First-principles data

formula	space group	case	method	a_iso(¹¹B) [MHz]	¹¹B anisotropic hyperfine constant b (A∥ = a + 2b) [MHz]	¹¹B nuclear quadrupole coupling eQV_zz/h [MHz]	spin-up minus spin-down electron count in the atom's Voronoi cell [electrons]
h-BN	P63/mmc	vacancy of B next to interstitial H, at the measured lattice, charge -1, spin 1/2, about C2v symmetry, nucleus: B with 3 N at 1.41 to 1.48 Å, 1.41 Å from the atom with the most spin, mean of 2 alike	DD-PBE0 on HSE06 geometries	8.56	5.23	3.47	0.012